DFT results

1. silicon(IV) oxide [P3₁21, #152], low-quartz structure, shear plane (0001), shear direction [1̄21̄0], all other stresses zero: r²SCAN (remark: the indices depend on the axes' setting, which may be turned 180° about c from the usual one; past the first instability in r2SCAN) strain energy at 14% shear strain 38.7 meV/atom, strain energy at 14.4% shear strain 41.0 meV/atom
2. free-standing (110)-oriented film of polar orthorhombic HfO₂ (Pmn21, 2 cation layers thick), orientation given in the axes of a 3.4 × 5.1 × 3.8 Å cell, both faces clean: HSE06 on r2SCAN+rVV10 geometries (remark: this method missed its lab check; the k-mesh can miss a band edge) bulk-referenced ionization potential (average of the two surfaces) 7.92 eV